Calculated properties

[r2SCAN+SOC] MgRhCuSn (F-43m), (110) surface, 4.4 Å film (remark: doubtful): density of states within about 0.2 eV of the Fermi level = 0.554 states/eV per atom
[BLYP] Ti2NbCN2 (I4mm), (100) surface, 7.6 Å film: density of states within about 0.2 eV of the Fermi level = 0.428 states/eV per atom
[HSE06] Sc4ZrCu5 (P4/mmm), (101) surface, 12.6 Å film: density of states within about 0.2 eV of the Fermi level = 0.546 states/eV per atom
[r2SCAN+SOC] La5SiTe4 (I4/m), (100) surface, 10.0 Å film (remark: doubtful): density of states within about 0.2 eV of the Fermi level = 0.498 states/eV per atom
[LDA] TaWAu (P4/nmm), (100) surface, 8.2 Å film: density of states within about 0.2 eV of the Fermi level = 0.787 states/eV per atom
[r²SCAN] Sc2SbBi (Pbcm), (100) surface, 8.3 Å film: density of states within about 0.2 eV of the Fermi level = 0.185 states/eV per atom
[v2-sregTM] Ta2Mo5 (R-3m), (0001) surface, 12.8 Å film: density of states within about 0.2 eV of the Fermi level = 0.608 states/eV per atom
[HSEsol] VW3Cr4 (P4/mmm), (110) surface, 8.4 Å film: density of states within about 0.2 eV of the Fermi level = 0.551 states/eV per atom
[HSE06] Cu7Zn2, slab cut parallel to the (10-10) plane, about 12 Å thick, with Au for the outermost Cu: density of states within about 0.2 eV of the Fermi level = 0.224 states/eV per atom
[HSE06] VW2GeSi5 (Fmm2), (100) surface, 6.8 Å film: density of states within about 0.2 eV of the Fermi level = 0.223 states/eV per atom, spin polarisation near the Fermi level = -50.69 %, largest spin moment on one atom = 2.035 μB
[PBEsol] BiTeS2O (P4/nmm): density of states within about 0.2 eV of the Fermi level = 0.178 states/eV per atom, shear modulus (Hill average) = 28.00 GPa, Young's modulus (Hill average) = 75.01 GPa, elastic constant C11 = 131.3 GPa, elastic constant C12 = 96.51 GPa, elastic constant C13 = 36.04 GPa
[PBEsol] Ni2AlP (P2_1/c), (010) surface, 5.4 Å film (remark: doubtful): density of states within about 0.2 eV of the Fermi level = 0.437 states/eV per atom
[PBEsol] Sc3AsTe2 (C2/c), (010) surface, 6.0 Å film: density of states within about 0.2 eV of the Fermi level = 0.554 states/eV per atom
[r²SCAN] Ti5Fe4Ga (P4/mmm), (101) surface, 11.5 Å film: density of states within about 0.2 eV of the Fermi level = 0.580 states/eV per atom
[SCAN+rVV10] MgAgCu2 (I4/mmm), (100) surface, 7.7 Å film (remark: doubtful): density of states within about 0.2 eV of the Fermi level = 0.296 states/eV per atom
[HSE06] InAu2SbBi2, (11-20) film, about 9 Å thick (on the ordered crystal's own axes) (remark: doubtful): density of states within about 0.2 eV of the Fermi level = 0.398 states/eV per atom
[PBEsol] Mn2TiS4 (C2/m), (010) surface, 8.2 Å film: density of states within about 0.2 eV of the Fermi level = 0.603 states/eV per atom, spin polarisation near the Fermi level = -2.04 %, largest spin moment on one atom = 3.126 μB
[PBEsol] W3Mo2Ni (Amm2), (010) surface, 9.7 Å film: density of states within about 0.2 eV of the Fermi level = 0.924 states/eV per atom
[HSE06] LaTaSi3 (P63/mmc): density of states within about 0.2 eV of the Fermi level = 0.317 states/eV per atom
[PBEsol] ScZr2Au6 (C2/m), (100) surface, 8.6 Å film: density of states within about 0.2 eV of the Fermi level = 0.602 states/eV per atom
[PBEsol] Y2Ge5 (Pmmn), (100) surface, 5.8 Å film (remark: doubtful): density of states within about 0.2 eV of the Fermi level = 0.588 states/eV per atom
[PBEsol] Rb2TaCl6 (Fm-3m), (111) surface, 23.0 Å film: density of states within about 0.2 eV of the Fermi level = 1.024 states/eV per atom
[r2SCAN+SOC] Ni6SnTe2 (I4mm), (100) surface, 3.7 Å film: density of states within about 0.2 eV of the Fermi level = 1.121 states/eV per atom
[HSE06] Pd8AuSn6 (R-3), (0001) surface, 10.9 Å film (remark: doubtful): density of states within about 0.2 eV of the Fermi level = 0.315 states/eV per atom
[optB86b-vdW] HfB (Cmcm), (001) surface, 8.0 Å film: density of states within about 0.2 eV of the Fermi level = 0.559 states/eV per atom
[PBEsol] BaLaAu4 (P6/mmm), (11-20) surface, 4.8 Å film (remark: doubtful): density of states within about 0.2 eV of the Fermi level = 0.451 states/eV per atom
[mBEEF] Ti3Se (Cmcm), (010) surface, 9.4 Å film: density of states within about 0.2 eV of the Fermi level = 1.083 states/eV per atom
[HSE06] Pd4Cu3Ga2 (P-3m1): density of states within about 0.2 eV of the Fermi level = 0.164 states/eV per atom
[PBEsol] RuCoNi2 (R-3m): density of states within about 0.2 eV of the Fermi level = 1.351 states/eV per atom, mean Fermi velocity = 2.860 10⁵ m/s, spin polarisation near the Fermi level = -34.21 %, shear modulus (Hill average) = 120.8 GPa, Young's modulus (Hill average) = 312.8 GPa, elastic constant C11 = 448.7 GPa
[optB88-vdW] Ti3W3Al2 (R32), (10-10) surface, 6.1 Å film: density of states within about 0.2 eV of the Fermi level = 0.951 states/eV per atom
[AM05] Ni3AuInBi (P3m1), (11-20) surface, 6.6 Å film: density of states within about 0.2 eV of the Fermi level = 0.742 states/eV per atom
[BEEF-vdW] YRuSi (Pnma), (010) surface, 8.6 Å film: density of states within about 0.2 eV of the Fermi level = 0.739 states/eV per atom